According to r2SCAN, orthorhombic Bi2SiO5 (Cmc2_1) has a high-frequency dielectric constant of 4.55, an ε_ionic of 30.2, a n of 2.13, a n_max − n_min of 0.141, an optical reflectivity at photon energies below Eg of 0.131 and an αel of 14.5 Å³ per formula unit.
According to HSE06, Nd2As4O9 (P-1) has a high-frequency dielectric constant of 3.59, a n of 1.89, a n_max − n_min of 0.068, an optical reflectivity at photon energies below Eg of 0.096 and an αel of 26.4 Å³ per formula unit.
At the HSE06 level, calcium zinc arsenide (CaZn2As2) (P-3m1) shows a high-frequency dielectric constant of 10.2, a n of 3.19, a n_max − n_min of 0.081, an optical reflectivity at photon energies below Eg of 0.273 and an αel of 18.7 Å³ per formula unit.
According to r2SCAN+U and HSE06, silver copper iron oxide (Ag2CuFeO4) (P2/m) has a high-frequency dielectric constant of 8.41, an ε_ionic of 5.13, a n of 2.90, a n_max − n_min of 0.371, an optical reflectivity at photon energies below Eg of 0.237 and an αel of 16.4 Å³ per formula unit.
At the r2SCAN level, Cu2SiO3 (Imm2) (remark: has imaginary modes) shows a high-frequency dielectric constant of 4.64, a n of 2.15, a n_max − n_min of 0.178, an optical reflectivity at photon energies below Eg of 0.134, an αel of 8.69 Å³ per formula unit and a highest polar LO phonon frequency of 1040 cm-1.
At the r2SCAN and HSE06 level, Ba4IrO6 (R-3c) shows a high-frequency dielectric constant of 4.37, an ε_ionic of 14.0, a n of 2.09, a n_max − n_min of 0.059, an optical reflectivity at photon energies below Eg of 0.125 and an αel of 24.2 Å³ per formula unit.
At the r2SCAN level, BaSb2B4O12 (C2/c) shows a high-frequency dielectric constant of 3.06, an ε_ionic of 6.01, a n of 1.75, a n_max − n_min of 0.091, an optical reflectivity at photon energies below Eg of 0.074 and an αel of 21.8 Å³ per formula unit.
According to r2SCAN and r2SCAN+rVV10, C2H3AgN4 (C2/c) has a high-frequency dielectric constant of 3.18, an ε_ionic of 1.13, a n of 1.78, a n_max − n_min of 0.221, an optical reflectivity at photon energies below Eg of 0.079 and an αel of 10.1 Å³ per formula unit.